{"compound": "monoclinic (P21/c) Hf0.5Zr0.5O2 where Gd and Ga occupy 3.12% and 3.12% of the cation sites and compensating vacancies occupy 1.56% of the O sites", "system": "zero stress, one Hf15Zr15GdGaO63 special quasirandom structure (SQS)", "method": "HSE06 on r2SCAN+rVV10 geometries", "remark": "not checked against measurements; 4f levels left out", "ΔE_HOMO relative to the polar Pca2_1 phase, aligned at the anions [eV]": -0.02, "conduction band minimum relative to that of the polar Pca21 phase (aligned at the anions) [eV]": 0.14}
{"compound": "Y/Nb-codoped HfO2 in the antipolar Pbca phase, 3.12 cation% Y and 3.12 cation% Nb", "system": "zero stress, one Hf30YNbO64 special quasirandom structure (SQS)", "method": "HSE06 on r2SCAN+rVV10 geometries", "remark": "not checked against measurements", "ΔE_HOMO relative to the polar Pca2_1 phase, aligned at the anions [eV]": -0.13, "conduction band minimum relative to that of the polar Pca21 phase (aligned at the anions) [eV]": -0.03}
{"compound": "ZrO2:Y,Mo (12.5 and 6.25 cat%, respectively) in the monoclinic P21/c phase", "system": "zero stress, one Zr26Y4Mo2O64 special quasirandom structure (SQS)", "method": "HSE06 on r2SCAN+rVV10 geometries", "remark": "not checked against measurements", "ΔE_HOMO relative to the polar Pca2_1 phase, aligned at the anions [eV]": 0.01, "conduction band minimum relative to that of the polar Pca21 phase (aligned at the anions) [eV]": -0.02}
{"compound": "t-ZrO2 (space group P42/nmc) with 6.25% Sn on cation sites and 1.56% uncompensated V_O per O site", "system": "zero stress, one Zr30Sn2O63 special quasirandom structure (SQS)", "method": "HSE06 on r2SCAN+rVV10 geometries", "remark": "not checked against measurements", "ΔE_HOMO relative to the polar Pca2_1 phase, aligned at the anions [eV]": 0.03, "conduction band minimum relative to that of the polar Pca21 phase (aligned at the anions) [eV]": 0.45}